We ran GGA-PBEsol on Zr2CuAsP [P3m1] (2 + 2 superlattice) and found that its transverse speed of sound in a polycrystal is 2.828 km/s and its elastic Debye temperature is 368.5 K.
We ran DFT-LDA on ordered Mo0.5W0.5O3 [P3] (superlattice with 1/1 periodicity) and found that its transverse speed of sound in a polycrystal is 3.284 km/s and its elastic Debye temperature is 480.1 K.
We ran GGA-PBEsol on NaLiTa2O6 [R3] (superlattice with 1/1 periodicity) and found that its transverse speed of sound in a polycrystal is 3.328 km/s and its elastic Debye temperature is 488.7 K.
We ran GGA-PBEsol on Mo2NiPt [Pmm2] (superlattice with 1/1 periodicity) and found that its transverse speed of sound in a polycrystal is 3.068 km/s and its elastic Debye temperature is 424.6 K.
When ScNiGa [Imma] is calculated with GGA-PBEsol, the transverse speed of sound in a polycrystal is 3.275 km/s and the elastic Debye temperature is 442.3 K.
We ran GGA-PBEsol on ordered Sn0.5Ge0.5S2 [I-4] (superlattice with 1/1 periodicity) and found that its transverse speed of sound in a polycrystal is 1.714 km/s and its elastic Debye temperature is 192.7 K.
We ran HSE on CrMoP2 [P-3m1] (superlattice with 1/1 periodicity) and found that its transverse speed of sound in a polycrystal is 5.050 km/s and its elastic Debye temperature is 705.8 K.
When MnRhCoAl [F-43m] is calculated with r²SCAN, the transverse speed of sound in a polycrystal is 3.587 km/s and the elastic Debye temperature is 509.3 K.
We ran GGA-PBEsol on AlGaN2 [P3m1] (2 + 2 superlattice) and found that its transverse speed of sound in a polycrystal is 4.887 km/s and its elastic Debye temperature is 728.9 K.
When tetragonal germanium dioxide is calculated with GGA-PBEsol, the transverse speed of sound in a polycrystal is 4.659 km/s and the elastic Debye temperature is 729.6 K. Measurements on it find a transverse speed of sound of 4.9 km/s (rutile, 298 K) and a Debye temperature of 773.3 K (rutile, 293 K, from elastic constants, Hill average of single-crystal elastic constants, ultrasonic pulse).
When Ti6SnGeN2 [Amm2] (1 + 1 superlattice) is calculated with GGA-PBEsol, the transverse speed of sound in a polycrystal is 3.722 km/s and the elastic Debye temperature is 514.1 K.
When TaCoMo [Imma] (superlattice with 1/1 periodicity) is calculated with r²SCAN, the transverse speed of sound in a polycrystal is 2.690 km/s and the elastic Debye temperature is 367.6 K.
We ran GGA-PBEsol on Zr2CoNiGe2 [Pmc21] (superlattice with 1/1 periodicity) and found that its transverse speed of sound in a polycrystal is 3.324 km/s and its elastic Debye temperature is 445.6 K.
We ran GGA-PBEsol on PdPtB [Pmn21] (1 + 1 superlattice) and found that its transverse speed of sound in a polycrystal is 1.865 km/s and its elastic Debye temperature is 269.5 K.
We ran GGA-PBEsol on InSnCu2 [P-6m2] (superlattice with 1/1 periodicity) and found that its transverse speed of sound in a polycrystal is 2.016 km/s and its elastic Debye temperature is 256.4 K.